{"formula": "trigonal Hf2Si3C5", "sg": "P3m1", "case": "+1% biaxial strain in the (11-20) plane", "xc": "PBEsol", "relative change in the (11-20) interplanar spacing [%]": -0.589}
{"formula": "trigonal SnGe4Si", "sg": "P3m1", "case": "-1.5% biaxial strain in the (11-20) plane", "xc": "PBE", "relative change in the (11-20) interplanar spacing [%]": 0.839}
{"formula": "alpha-germanium monotelluride", "case": "+1.6% biaxial strain in the (11-20) plane", "xc": "PBEsol", "relative change in the (11-20) interplanar spacing [%]": -0.694}
{"formula": "alpha-quartz SiO2", "sg": "P3121", "case": "+2% biaxial strain in the (11-20) plane", "xc": "PBE", "relative change in the (11-20) interplanar spacing [%]": -0.007}
{"formula": "hexagonal TaWMo2Se8", "sg": "P-6m2", "case": "-1% biaxial strain in the (11-20) plane", "xc": "PBE+D3(BJ)", "relative change in the (11-20) interplanar spacing [%]": 0.332}
{"formula": "hexagonal HfZrN2", "sg": "P-6m2", "case": "+1.5% biaxial strain in the (11-20) plane", "xc": "PBE", "relative change in the (11-20) interplanar spacing [%]": -0.779}
{"formula": "hexagonal Ta2W3CN4", "sg": "P-6m2", "case": "+1% biaxial strain in the (11-20) plane", "xc": "r2SCAN", "relative change in the (11-20) interplanar spacing [%]": -0.567}
{"formula": "trigonal Ti2HfCN2", "sg": "P3m1", "case": "-3% biaxial strain in the (11-20) plane", "xc": "PBEsol", "relative change in the (11-20) interplanar spacing [%]": 1.876}
{"formula": "AgIn", "sg": "P-6m2", "case": "-2% biaxial strain in the (11-20) plane", "xc": "PBEsol", "relative change in the (11-20) interplanar spacing [%]": 3.038}
{"formula": "trigonal Sn5SiGe6", "sg": "P3m1", "case": "-2% biaxial strain in the (11-20) plane", "xc": "PBEsol", "relative change in the (11-20) interplanar spacing [%]": 1.421}
{"formula": "rhombohedral Sn5GeSi4", "sg": "R3m", "case": "+1% biaxial strain in the (11-20) plane", "xc": "PBEsol", "relative change in the (11-20) interplanar spacing [%]": -0.876}
{"formula": "hexagonal HfTaNi6", "sg": "P-6m2", "case": "+2% biaxial strain in the (11-20) plane", "xc": "PBEsol", "relative change in the (11-20) interplanar spacing [%]": -1.408}
{"formula": "trigonal Ga3Al5As8", "sg": "P3m1", "case": "+1.2% biaxial strain in the (11-20) plane", "xc": "r2SCAN", "relative change in the (11-20) interplanar spacing [%]": -0.649}
{"formula": "trigonal HfTiMoN3", "sg": "P3m1", "case": "-1.5% biaxial strain in the (11-20) plane", "xc": "PBEsol", "relative change in the (11-20) interplanar spacing [%]": 1.606}
{"formula": "hexagonal diamond Sn", "sg": "P63/mmc", "case": "-1% biaxial strain in the (11-20) plane", "xc": "PBEsol", "relative change in the (11-20) interplanar spacing [%]": 0.705}
{"formula": "Pd2SeTe", "sg": "P-6m2", "case": "+2% biaxial strain in the (11-20) plane", "xc": "PBE", "relative change in the (11-20) interplanar spacing [%]": -2.948}
{"formula": "hcp Mg", "sg": "P63/mmc", "case": "-2.4% biaxial strain in the (11-20) plane", "xc": "PBEsol", "relative change in the (11-20) interplanar spacing [%]": 1.738}
{"formula": "Mg2STe", "sg": "P3m1", "case": "-1% biaxial strain in the (11-20) plane", "xc": "PBEsol", "relative change in the (11-20) interplanar spacing [%]": 1.093}
{"formula": "trigonal InAlN2", "sg": "P3m1", "case": "-2% biaxial strain in the (11-20) plane", "xc": "PBEsol", "relative change in the (11-20) interplanar spacing [%]": 1.751}
{"formula": "KNi2In9", "sg": "P6/mmm", "case": "+1% biaxial strain in the (11-20) plane", "xc": "PBEsol", "relative change in the (11-20) interplanar spacing [%]": -0.778}
{"formula": "trigonal NbSiC2", "sg": "P3m1", "case": "+2.4% biaxial strain in the (11-20) plane", "xc": "PBE", "relative change in the (11-20) interplanar spacing [%]": -1.372}
{"formula": "WMoPt3Al7", "sg": "P312", "case": "-1.5% biaxial strain in the (11-20) plane", "xc": "r2SCAN", "relative change in the (11-20) interplanar spacing [%]": 1.598}
{"formula": "trigonal ZrMoN2", "sg": "P-3m1", "case": "+1% biaxial strain in the (11-20) plane", "xc": "PBE", "relative change in the (11-20) interplanar spacing [%]": -0.689}
{"formula": "trigonal CdZnS2", "sg": "P3m1", "case": "+3% biaxial strain in the (11-20) plane", "xc": "PBEsol", "relative change in the (11-20) interplanar spacing [%]": -2.735}